Computed values

compound & system & theory & remark & result \\
\hline
α-cristobalite SiO2(101) slab terminated by 4.9 single Si–OH groups per nm² of surface & etch step (*O)3Si(CH3) + Cl(g) → (*O)3Si(CH2•) + HCl(g) (Cl• taking H), computational cell spanning 1.63 nm² in the surface plane & HSE06-D3(BJ)//r²SCAN+rVV10 with a ωB97M-V cluster correction & r2SCAN+rVV10 missed its lab check on barriers; semilocal DFT tends to lower or remove radicals' barriers & intrinsic activation barrier (referenced to the adsorbed reactants) 0.06 eV; overall energy barrier (largest increase from any state to a subsequent one, including desorption) 0.26 eV \\
m-HfO2 & substitutional lutetium on the hafnium site adjacent to substitutional carbon on the oxygen site (Lu(Hf)–C(O)), net charge +3, at the O lattice position having 3 Hf atoms 2.04 to 2.14 Å away & DFT-r2SCAN & such values missed their lab check & ΔEB(O 1s) w.r.t. perfect bulk (initial-state approx., 1 atom, 3.1 Å from defect center) 3.26 eV; ΔEB(O 1s) w.r.t. perfect bulk (initial-state approx., 1 atom, 3.2 Å from defect center) 3.16 eV; ΔEB(O 1s) w.r.t. perfect bulk (initial-state approx., 1 atom, 3.9 Å from defect center) 0.25 eV; ΔEB(O 1s) w.r.t. perfect bulk (initial-state approx., 1 atom, 4.0 Å from defect center) 0.50 eV; ΔEB(O 1s) w.r.t. perfect bulk (initial-state approx., 1 atom, 4.2 Å from defect center) 0.81 eV; ΔEB(O 1s) w.r.t. perfect bulk (initial-state approx., 1 atom, 5.7 Å from defect center) 0.79 eV \\